Pt8PdCa3 [No. 166] was studied in DFT-r2SCAN, where its mean Bader charge (Ca) equals 1.45 e, its mean Bader charge (Pd) equals -0.35 e and its mean Bader charge (Pt) equals -0.50 e.